First-principles data

Formula	Space group	System	Functional	Remark	Formation energy E_f [eV]
tetragonal Al2 Co1 Ni3	P4mm, tetragonal	neutral Va_Co, 24-atom cell, from the pure elements	PBEsol	-	0.71
rhombohedral ordered HfTa0.5Nb0.5C2	R-3m, rhombohedral	neutral Va_Nb, 32-atom cell, from the pure elements	r2SCAN	-	6.69
HfZr3Bi4	Pmmn	neutral Zr vacancy (next to 6 Bi, 1 Hf and 3 Zr), 32-atom cell, from the pure elements	HSE06	doubtful: it includes the strain energy of another functional's geometry	2.38
rhombohedral Mo1 S1 Se9 V4	R3m, rhombohedral	neutral Va_V (site 4 of 4), 45-atom cell, from the pure elements	r2SCAN+D3(BJ)	doubtful: it includes the strain energy of another functional's geometry	5.01
tetragonal As3 In1 Rh4 Sr2	P-4m2, tetragonal	neutral Va_Rh (site 1 of 3), 30-atom cell, from the pure elements	HSE06	doubtful: it includes the strain energy of another functional's geometry	1.39
RbScHgBr6	P312	neutral Br vacancy, 27-atom cell, from the pure elements	PET-OMat-S (machine-learned potential)	-	1.86
monoclinic Al3 N2 P1	Cm, monoclinic	neutral Va_N (site 4 of 4), 36-atom cell, from the pure elements	SevenNet-l3i5 (machine-learned potential)	-	3.70
rhombohedral Au1 Ga2 La1	R-3m, rhombohedral	neutral La_Au, 32-atom cell, from the pure elements	PBEsol	-	1.78
monoclinic Cd2 O6 Sn3 Zn1	Cm, monoclinic	neutral F_i, 24-atom cell, from the pure elements	rVV10	doubtful: it relaxed to a cell whose proportions differ from the given one's by over 8%	-3.19
In2 S5 Zn2	-	neutral Va_In (4-fold site) in a sheet, 36-atom cell, from the pure elements	r2SCAN	-	1.99
tetragonal Pd2 Sc1 Ti1	P4/mmm, tetragonal	neutral Va_Pd, 32-atom cell, from the pure elements	LDA	doubtful: it includes the strain energy of another functional's geometry	2.35
orthorhombic ordered In0.75Al0.25N	Amm2, orthorhombic	neutral Va_N (next to 2 Al and 2 In), 32-atom cell, from the pure elements	r2SCAN	-	2.76
tetragonal Sr2AlNbO6 (strontium aluminum niobate)	I4/m, tetragonal	neutral Va_Sr, 40-atom cell, from the pure elements	rMS-RPBEl	doubtful: it includes the strain energy of another functional's geometry	8.08
BaPd6Si4	P-6m2	neutral Si interstitial, 33-atom cell, from the pure elements	r2SCAN	-	2.03
monoclinic Hf1 Ni2 Si3 Ti2	Pm, monoclinic	neutral Hf_Ni (3-fold site), 32-atom cell, from the pure elements	HSE06	doubtful: it includes the strain energy of another functional's geometry	1.08
Pd5 Se2 Sn1	-	neutral Se_Sn in a sheet, 32-atom cell, from the pure elements	rev-vdW-DF2	doubtful: it includes the strain energy of another functional's geometry	2.08
Nb2Mo3N5	P-6m2	neutral Mo vacancy (site 2 of 2), 40-atom cell, from the pure elements	r2SCAN	-	0.62
monoclinic ordered Hg0.125Zn0.875S	Cm, monoclinic	neutral H_i, 32-atom cell, from the pure elements	MACE-MPA-0+D3(BJ) (machine-learned potential)	-	0.66
monoclinic Fe1 Rh1 S4	P21/c, monoclinic	neutral S_Rh, 24-atom cell, from the pure elements	HSE06	doubtful: it includes the strain energy of another functional's geometry	5.75
TiTe	I41md	neutral N interstitial, 36-atom cell, Ti-rich	r2SCAN	-	-0.33
monoclinic Cr5 Cs1 S8	C2/m, monoclinic	neutral Va_Cr (site 3 of 3), 28-atom cell, from the pure elements	r2SCAN	not the ground state	4.42
YSc3In2N6	C2	neutral Sc vacancy (site 2 of 3), 36-atom cell, from the pure elements	HSE06	doubtful: it includes the strain energy of another functional's geometry	10.23
trigonal ordered Ba0.25Ca0.75Pd2	P3m1, trigonal	neutral N_i, 36-atom cell, from the pure elements	HSE06	doubtful: it includes the strain energy of another functional's geometry	1.05
monoclinic C1 Si10 Sn1	Pm, monoclinic	neutral Si_C, 72-atom cell, from the pure elements	r2SCAN	-	-1.64
orthorhombic As1 Bi1 Cd2 O6	Cmc21, orthorhombic	neutral Cd_i, 40-atom cell, from the pure elements	HSE06	doubtful: it includes the strain energy of another functional's geometry	3.33
rhombohedral Al2S3 (aluminium sulfide)	R-3, rhombohedral	neutral Va_Al (site 2 of 3), 70-atom cell, Al-rich	HSE06	doubtful: it includes the strain energy of another functional's geometry	7.83
Mg4Pt2GaSi	P-6m2	neutral Pt-on-Ga antisite, 32-atom cell, from the pure elements	HSE06	doubtful: it includes the strain energy of another functional's geometry	1.08
tetragonal ordered Sn0.375Ge0.625	P-4m2, tetragonal	neutral Va_Ge (next to 4 Ge), 32-atom cell, Sn-rich	HSE06	doubtful: it includes the strain energy of another functional's geometry	2.97
TiBr2I	Amm2	neutral Br vacancy (site 2 of 3), 32-atom cell, from the pure elements	HSE06+D3(BJ)	doubtful: it includes the strain energy of another functional's geometry	3.73
tetragonal Ge1 Sb4 Zn3	I-42m, tetragonal	neutral C_i, 32-atom cell, from the pure elements	PET-OMAD-S (machine-learned potential)	-	2.54
orthorhombic Ge11 Sn1	Pmm2, orthorhombic	neutral Sn_Ge (site 5 of 7), 24-atom cell, Ge-rich	PBEsol	-	-0.03
monoclinic Ca1 La2 Se4	P2/m, monoclinic	neutral H_i, 28-atom cell, from the pure elements	HSE06	doubtful: it includes the strain energy of another functional's geometry	1.42